Calculated properties

LAK on r2SCAN geometries predicts that an O atom (bonded to 3 In and 1 Ga; 3.82 Å from the defect) at an O vacancy holding one H (charge +1; as H on metal; the missing O was bonded to 3 In and 1 Ga; nearest metals Ga at 1.9 Å, In at 2.5 Å, In at 2.5 Å, In at 2.6 Å and Ga at 3.3 Å) in InGaZnO4 in a low-density amorphous state at 5.53 g/cm³ (remark: such values missed their lab check; a learned potential made the glass) has a quadrupole coupling C_Q of ¹⁷O of -2.03 MHz.